ordered Ba0.125Ca0.875TeF6 (space group I4mm) was studied in r²SCAN0, where its theoretical energy band gap equals 7.03 eV.
Within r²SCAN, a neutral Sb vacancy in Y5Ru2Sb (space group I4/mcm) (Sb-rich) is found to have an E_form of 3.15 eV.
Within r²SCAN+rVV10, against HSE06's band edges, V_Li in LiAs3O8 (space group C2/c) is found to have an acceptor energy level EA measured from the top of the valence band of 0.96 eV and a trap depth of the deepest defect level, relative to the nearest band edge of 0.96 eV.
Within the study of adsorption in HSE06+D4 (starting from r²SCAN's structures), a (100)-oriented surface of SiC (space group I4cm) (slab: large) is found to have an energy change on hydrogen adsorption using the HSE06 hybrid functional with Grimme's D4 dispersion of 0.08 eV.
Within r²SCAN+rVV10, Zn2SbN3 (space group C2/m) is found to have a modulus of elasticity in shear of 74 GPa and an elastic modulus (E) of 195 GPa.
Within r²SCAN+rVV10, NaCa4B3N6 (space group Im-3m) (face: (2 1 1)) is found to have an E_surf of the energetically most favourable (211) termination of 1.04 J/m².
ScInSe2 (space group R-3m) was studied in HSE06+D3, where its average volume per atom equals 24.1 Å³ per atom.
Ca3Sc2Si3O12 garnet was studied in r²SCAN, where its average surface energy γ_avg of the Wulff particle equals 1.86 J/m², its degree of flatness of the equilibrium particle shape equals 1, its elongation ratio of the Wulff shape equals 1 and its 5 nm particle formation energy equals -3.296 eV atom⁻¹.
Within r²SCAN, IrPd12Au3Sb16 (space group P-3m1) is found to have a density of 9.84 g cm⁻³, a decomposition energy (negative if stable) of 51 meV/atom, an E_coh per atom of 3.68 eV atom⁻¹ and an electronic DOS g(EF) of 0.45 per eV per atom.
Within r²SCAN, Na3AuO3 (space group P42/mnm) is found to have a density of 5.28 g cm⁻³, a decomposition energy (negative if stable) of -42 meV/atom and an E_coh per atom of 3.37 eV atom⁻¹. Experimentally, Na3AuO3 (P42/mnm) has a density of 5.2 g/cm³.
SbO(PO4) (space group C2/c) was studied in HSE06 with spin-orbit coupling where it matters, at 300 K, where its m*_DOS,e (HSE06) equals 0.61 m₀.
Li2Si6O13 (space group P21/c) was studied in r²SCAN, where its ΔHf equals -2.91 eV atom⁻¹.